one Zr atom on free-standing monolayer h-BN with a single B vacancy whose 3 rim atoms are replaced by O
functional: rev-vdW-DF2 on r²SCAN+rVV10 geometries
remark: the same calculation in r2SCAN+rVV10 missed its lab check; the highest hop lies on one face, not in the crossing
energy relative to the free atom (at the transition state for passing through): -0.48 eV
energy relative to an adatom on the pristine sheet (at the transition state for passing through): 0.61 eV

gas-phase dissociation SiMe4⁺ → SiMe3 + CH3⁺
functional: ωB97M-V//ωB97X-D3(BJ)
remark: not checked against measurements
dissociation energy at 0 K: 4.44 eV